Computed values

According to B2GP-PLYP-D3(BJ)//ωB97X-D3(BJ), the gas-phase dissociative electron attachment e⁻ + HfCl3(NSi2H6) → HfCl3⁻ + NSi2H6 (remark: not checked against measurements) has a thermochemical threshold energy at 0 K of 3.91 eV.

According to r2SCAN-D4//ωB97X-D3(BJ), electron ionization of gaseous Nb(OH)2 with neutral loss of Nb(OH) to leave OH⁺ and 2 free electrons (remark: not checked against measurements) has a thermochemical threshold energy at 0 K of 18.37 eV.

According to CCSD(T)//ωB97X-D3(BJ), the gas-phase dissociative ionization e⁻ + HfCl2(OH)2 → HfCl(OH)2 + Cl⁺ + 2 e⁻ (remark: not checked against measurements) has a thermochemical threshold energy at 0 K of 18.20 eV.

At the PBE0-D3(BJ)//ωB97X-D3(BJ) level, Hf(OH)3⁻ formation by electron attachment to gas-phase HfF(OH)3 with loss of a neutral fluorine atom (remark: not checked against measurements) shows a thermochemical threshold energy at 0 K of 6.34 eV.

According to B2GP-PLYP-D3(BJ)//ωB97X-D3(BJ), the gas-phase DEA pathway from GeH3(NH2) to the fragment anion NH2⁻ and its neutral counterpart GeH3 (remark: not checked against measurements) has a thermochemical threshold energy at 0 K of 2.89 eV.

At the PBE0-D3(BJ)//ωB97X-D3(BJ) level, the gas-phase dissociative ionization e⁻ + HfF4(SMe2) → HfF4⁺ + Me2S + 2 e⁻ (remark: not checked against measurements) shows a thermochemical threshold energy at 0 K of 14.62 eV.

At the PBE0-D3(BJ)//ωB97X-D3(BJ) level, the CHClBr + F⁻ channel of DEA to gaseous CHFClBr (remark: not checked against measurements) shows a thermochemical threshold energy at 0 K of 1.25 eV.

According to PBE0-D3(BJ)//ωB97X-D3(BJ), the gas-phase dissociative ionization e⁻ + SnCl3(NMe2) → SnCl3⁺ + NMe2 + 2 e⁻ (remark: not checked against measurements) has a thermochemical threshold energy at 0 K of 11.02 eV.

According to B2GP-PLYP-D3(BJ)//ωB97X-D3(BJ), InFBr⁻ formation by electron attachment to gas-phase InFBr2 with loss of a neutral bromine atom (remark: not checked against measurements) has a thermochemical threshold energy at 0 K of -0.17 eV.

At the CCSD(T)//ωB97X-D3(BJ) level, SiF3⁻ formation by electron attachment to gas-phase SiHF3 with loss of a neutral hydrogen atom (remark: not checked against measurements) shows a thermochemical threshold energy at 0 K of 1.91 eV.

According to PBE0-D3(BJ)//ωB97X-D3(BJ), H⁻ formation from gaseous RuHF2 by electron-induced ion-pair dissociation, leaving RuF2⁺ (remark: not checked against measurements) has a thermochemical threshold energy at 0 K of 12.00 eV.

At the ωB97M-V//ωB97X-D3(BJ) level, Br⁻ formation from gaseous CaBr2 by electron-induced ion-pair dissociation, leaving CaBr⁺ (remark: not checked against measurements) shows a thermochemical threshold energy at 0 K of 7.04 eV.

According to ωB97M-V//ωB97X-D3(BJ), the SiFI2 + F⁺ + 2e⁻ channel in the electron ionization of gas-phase SiF2I2 (remark: not checked against measurements) has a thermochemical threshold energy at 0 K of 23.90 eV.

At the ωB97M-V//ωB97X-D3(BJ) level, the PO(OH)2 + H⁺ + 2e⁻ channel in the electron ionization of gas-phase H3PO3 (parent molecule: phosphonic acid) (remark: not checked against measurements) shows a thermochemical threshold energy at 0 K of 17.38 eV.

At the B2GP-PLYP-D3(BJ)//ωB97X-D3(BJ) level, the gas-phase dissociative ionization e⁻ + Rh(EtCp)(C2H4)2 → Rh(EtCp)(C2H4)⁺ + C2H4 + 2 e⁻ (remark: not checked against measurements) shows a thermochemical threshold energy at 0 K of 8.36 eV.

At the r2SCAN-D4//ωB97X-D3(BJ) level, electron-impact ion-pair formation from gas-phase Mo(C2H4)(CO)3 producing Mo(CO)3⁻ and C2H4⁺ (remark: not checked against measurements) shows a thermochemical threshold energy at 0 K of 10.16 eV.

At the r2SCAN-D4//ωB97X-D3(BJ) level, the gas-phase dissociative ionization e⁻ + GeMe(NMe2) → GeMe + NMe2⁺ + 2 e⁻ (remark: not checked against measurements; a ground state's spin is unsure; the ion is taken intact, though it has a lower isomer) shows a thermochemical threshold energy at 0 K of 11.74 eV.

At the PBE0-D3(BJ)//ωB97X-D3(BJ) level, the gas-phase ion-pair formation e⁻ + SiMeI3 → SiMeI2⁺ + I⁻ + e⁻ (remark: not checked against measurements) shows a thermochemical threshold energy at 0 K of 7.06 eV.

At the B2GP-PLYP-D3(BJ)//ωB97X-D3(BJ) level, the BI + H⁺ + 2e⁻ channel in the electron ionization of gas-phase BHI (remark: not checked against measurements) shows a thermochemical threshold energy at 0 K of 16.56 eV.

At the ωB97M-V//ωB97X-D3(BJ) level, the gas-phase dissociative electron attachment e⁻ + La(OMe)3 → La(OMe)2⁻ + OCH3 (remark: not checked against measurements) shows a thermochemical threshold energy at 0 K of 4.03 eV.

According to ωB97M-V//ωB97X-D3(BJ), the gas-phase dissociative electron attachment e⁻ + InH2(PH3) → InH2⁻ + PH3 (remark: not checked against measurements) has a thermochemical threshold energy at 0 K of -1.06 eV.

According to B2GP-PLYP-D3(BJ)//ωB97X-D3(BJ), the gas-phase dissociative electron attachment e⁻ + GaMe2(hfac) → GaMe(hfac)⁻ + CH3 (hfac: hexafluoroacetylacetonato) (remark: not checked against measurements; a ground state's spin is unsure) has a thermochemical threshold energy at 0 K of 1.42 eV.

At the B2GP-PLYP-D3(BJ)//ωB97X-D3(BJ) level, the gas-phase dissociative electron attachment e⁻ + NiCpH → NiCp⁻ + H (remark: not checked against measurements; a ground state's spin is unsure) shows a thermochemical threshold energy at 0 K of 1.48 eV.

According to r2SCAN-D4//ωB97X-D3(BJ), the FeBr(CO)4 + Br⁺ + 2e⁻ channel in the electron ionization of gas-phase FeBr2(CO)4 (remark: not checked against measurements; the double hybrid and the other functionals disagree) has a thermochemical threshold energy at 0 K of 13.75 eV.

At the CCSD(T)//ωB97X-D3(BJ) level, the gas-phase ion-pair formation e⁻ + Si(iPr)Cl3 → SiCl3⁻ + iPr⁺ + e⁻ (remark: not checked against measurements) shows a thermochemical threshold energy at 0 K of 8.30 eV.

At the r2SCAN-D4//ωB97X-D3(BJ) level, the gas-phase dissociative electron attachment e⁻ + SnCl3(OSiMe3) → SnCl2(OSiMe3) + Cl⁻ (remark: not checked against measurements) shows a thermochemical threshold energy at 0 K of -0.04 eV.

At the PBE0-D3(BJ)//ωB97X-D3(BJ) level, the gas-phase ion-pair formation e⁻ + tBu-dad → (CH3)3CNCHCHN⁻ + tBu⁺ + e⁻ (parent molecule: 1,4-di-tert-butyl-1,4-diazabutadiene) (remark: not checked against measurements) shows a thermochemical threshold energy at 0 K of 8.86 eV.

According to B2GP-PLYP-D3(BJ)//ωB97X-D3(BJ), the gas-phase ion-pair formation e⁻ + Cu(acac)(CO) → Cu(CO)⁺ + acac⁻ + e⁻ (acac: acetylacetonato) (remark: not checked against measurements) has a thermochemical threshold energy at 0 K of 8.56 eV.

At the r2SCAN-D4//ωB97X-D3(BJ) level, the gas-phase dissociative ionization e⁻ + Hdmamp → (CH3)2NCH2C(CH3)2⁺ (rearranged) + OH + 2 e⁻ (parent molecule: 1-dimethylamino-2-methyl-2-propanol) shows a thermochemical threshold energy at 0 K of 9.37 eV.

At the ωB97M-V//ωB97X-D3(BJ) level, the process WI(g) + e⁻ → W⁺(g) + I(g) + 2e⁻ (remark: not checked against measurements; includes a large, rough spin-orbit shift) shows a thermochemical threshold energy at 0 K of 10.44 eV.

At the r2SCAN-D4//ωB97X-D3(BJ) level, the gas-phase ion-pair formation e⁻ + MnMe(CO)3 → MnMe(CO)2⁻ + CO⁺ + e⁻ (remark: not checked against measurements; the double hybrid and the other functionals disagree; a ground state's spin is unsure) shows a thermochemical threshold energy at 0 K of 13.89 eV.

According to r2SCAN-D4//ωB97X-D3(BJ), the gas-phase dissociative ionization e⁻ + MoH(CO)4 → MoH(CO)3⁺ + CO + 2 e⁻ (remark: not checked against measurements) has a thermochemical threshold energy at 0 K of 9.06 eV.